First-principles data

a shorted capacitor of polar (Pca21) ZrO2 (111) between Ru(0001) electrodes (6 cation planes thick, hcp Ru strained to fit the film, abrupt single-domain model, polarization counted from cubic fluorite, with 1/2 O removed and 1/2 N added for each outermost cation at its top interface, polarized toward the top interface) was studied in TASK on r2SCAN+rVV10 geometries (remark: not checked against measurements), where its electric field in the film perpendicular to the interfaces (positive in the polarisation direction) equals -1.2 MV/cm.

Within PBEsol on r2SCAN+rVV10 geometries, (001)-oriented polar orthorhombic ZrO$_{2}$ (space group Pca2_1) between short-circuited nitrogen-terminated WN(0001) electrodes (8-cation-layer monodomain film, abrupt interfaces, NiAs-type WN electrodes strained to match, cubic fluorite as the polarization reference) (remark: not checked against measurements; the electrode is strained by up to 6.8%; an electrode reconstructed) is found to have an electric field in the film perpendicular to the interfaces (positive in the polarisation direction) of 11.3 MV/cm.

a shorted capacitor of polar (Pca21) Hf0.5Zr0.5O2 (111) between Rh(111) electrodes (6 cation planes thick, ordered alloy, fcc Rh strained to fit the film, abrupt single-domain model, polarization counted from cubic fluorite, with 1/2 O removed and 1/2 F added for each outermost cation at its top interface, polarized toward the top interface) was studied in RPBE on r2SCAN+rVV10 geometries (remark: not checked against measurements), where its electric field in the film perpendicular to the interfaces (positive in the polarisation direction) equals -0.2 MV/cm.

Within TASK on r2SCAN+rVV10 geometries, a parallel-plate capacitor of wurtzite-type Al$_{0.67}$Sc$_{0.33}$N(0001) with both Mo(110) plates grounded (8 cation planes thick, ordered alloy with zigzag chains of the rarer cation, bcc Mo strained to fit the film, abrupt single-domain model, with Ru in place of the metal of the electrode's first plane at its top interface, polarized toward the top interface) (remark: not checked against measurements; an electrode reconstructed) is found to have an electric field in the film perpendicular to the interfaces (positive in the polarisation direction) of 1.7 MV/cm.

Within RPBE on r2SCAN+rVV10 geometries, a parallel-plate capacitor of wurtzite-type Al$_{0.86}$Sc$_{0.14}$N(0001) with both Ni(111) plates grounded (8 cation layers thick, ordered alloy with minority cations in zigzag chains, fcc Ni strained to match the film, abrupt interfaces, single domain) (remark: not checked against measurements) is found to have an electric field in the film perpendicular to the interfaces (positive in the polarisation direction) of 1.5 MV/cm.

Within LDA on r2SCAN+rVV10 geometries, the Hf/o-HfO$_{2}$/Hf stack in short circuit ((001)-oriented Pca2_1 film, (0001)-oriented metal) (8 cation monolayers, misfit taken up by straining the hcp Hf, atomically abrupt interfaces, no domain walls, polarization referred to the cubic fluorite structure) (remark: not checked against measurements; the electrode is strained by up to 5.6%) is found to have an electric field in the film perpendicular to the interfaces (positive in the polarisation direction) of 3.5 MV/cm.